SnS/ZrS$_{2}$ van der Waals heterostructure | r2SCAN+rVV10 with HSE06 band edges (remark: unreliable, as it has next to no gap; this method failed a lab check: barrier for holes) | valence band step from SnS to ZrS$_{2}$: -1.469 eV
Hf$_{5}$Ge$_{3}$ deposited on Ga$_{2}$AsSb(001) | r2SCAN with HSE06 band edges (remark: this method failed its lab check) | n-type Schottky barrier: 0.24 eV | p-type Schottky barrier: 0.18 eV